Calculated properties

According to PBEsol ΔSCF on r²SCAN+rVV10 geometries, a Cl atom (in Cl3Mo; bonded to Mo, and to Cu of the surface; one of 2 alike) of the adsorbed product of the step MoCl4* → MoCl3* + Cl* (earlier: MoCl5 dissociates at its bond to Cl) on Cu(111) (clean surface) (1.14 nm⁻² coverage) (remark: its lab check passed, but had no case like this; the product may have lower forms) has a Cl 2p3/2 BE (vs. EF, one-point calibration to experiment) of 198.53 eV.

According to r²SCAN ΔSCF on r²SCAN+rVV10 geometries, a Cl atom (bonded to Si, and to Zr of the surface; one of 2 alike) of intact adsorbed SiHCl3 on hydroxylated monoclinic ZrO2(-111) surface (4.5 bridging OH/nm²) (0.75 nm⁻² coverage) (remark: its lab check passed, but had no case like this; at best metastable, as a reacted form is lower; a bond of the surface opens) has a Cl 2p3/2 binding energy (referenced to the vacuum level of the adsorbate-free surface, calibrated to one measured line) of 203.25 eV.